{"formula": "orthorhombic TiSr4GeO8", "sg": "Cmmm, #65", "xc": "HSE", "calculated smallest direct gap [eV]": 4.640}
{"formula": "SnPtO4", "sg": "Cmmm", "case": "-1.5% biaxial strain in the (100) plane", "xc": "HSE", "calculated smallest direct gap [eV]": 1.559, "energy relative to the unstrained cell [meV/atom]": 10.38, "mean in-plane stress, positive in tension [GPa]": -10.10}
{"formula": "tetragonal AlAgGeS4", "sg": "I-4, #82", "case": "-2% uniaxial strain along [001]", "xc": "r²SCAN", "calculated smallest direct gap [eV]": 2.792}
{"formula": "NaIn4I5", "sg": "R-3m", "case": "+3.6% biaxial strain in the (0001) plane", "xc": "HLE17", "calculated smallest direct gap [eV]": 2.681}
{"formula": "tetragonal NbRb2FrTe4", "sg": "I-42m, #121", "xc": "DSH", "calculated smallest direct gap [eV]": 2.564}
{"formula": "tetragonal Sn5SSe3Te", "sg": "I4mm, #107", "xc": "AM05", "remark": "doubtful: the gap is so narrow that the bands may be crossed or inverted", "calculated smallest direct gap [eV]": 0.182}
{"formula": "rhombohedral NaNCO", "sg": "R3m, #160", "xc": "HSE", "calculated smallest direct gap [eV]": 6.059}
{"formula": "monoclinic Zn2Si2As3Sb", "sg": "C2, #5", "xc": "GGA-PBEsol", "calculated smallest direct gap [eV]": 0.604}
{"formula": "MgAg2GeS4", "sg": "I-42m", "xc": "r²SCAN", "calculated smallest direct gap [eV]": 1.294}
{"formula": "SrCaSe4", "sg": "P4/nbm", "xc": "evGW0@PBEsol", "calculated smallest direct gap [eV]": 2.569, "median energy of the optical transitions [eV]": 6.510}
{"formula": "rhombohedral YOBr", "sg": "R-3m, #166", "xc": "r2SCAN+rVV10", "calculated smallest direct gap [eV]": 4.618}
{"formula": "monoclinic Hg2Zn3MgTe6", "sg": "C2, #5", "case": "-1.6% biaxial strain in the (001) plane", "xc": "HSE", "calculated smallest direct gap [eV]": 1.520, "energy relative to the unstrained cell [meV/atom]": 2.470, "mean in-plane stress, positive in tension [GPa]": -0.888}